Computed values

Crystal & System & Theory & Remark & Result \\
\hline
interstitial O near the interface of Al2O3 on cation-terminated In0.5Ga0.5As(001) & 0.7 Å into the In0.5Ga0.5As from interface 2, the lower cation-terminated (001) face of In0.5Ga0.5As against Al2O3, bonded to 1 As + 1 In at charge +2, bonded to 1 Al + 1 Ga + 1 In at charge -2 & HSE & one site in one model; one charge is only metastable; includes a wider rearrangement of the stack; the defect moves or rebonds away from this site; not converged with the cell's size; its depth differs with its charge; this method missed its lab check & (0/-1) charge transition level above the VBM of In0.5Ga0.5As 0.94 eV; trap level (0/-1) below E_C of In0.5Ga0.5As -0.42 eV; (0/-1) charge transition level above the VBM of amorphous Al2O3 2.87 eV; separation between the amorphous Al2O3 conduction-band edge and the 0/-1 trap level, E_C − E_t 2.57 eV \\
a Ga vacancy near the interface of pseudomorphic In0.5Ga0.5As on InP(001) & 5.2 Å into the In0.5Ga0.5As from interface 1, at a site bonded to 4 As & HSE & one site in one model; a metastable level; a broken-symmetry spin state; this method missed its lab check & (-1/-2) charge transition level above the VBM of In0.5Ga0.5As 0.23 eV; trap level (-1/-2) below E_C of In0.5Ga0.5As 0.29 eV; (-1/-2) charge transition level above the VBM of InP 0.69 eV; trap level (-1/-2) below E_C of InP 0.63 eV \\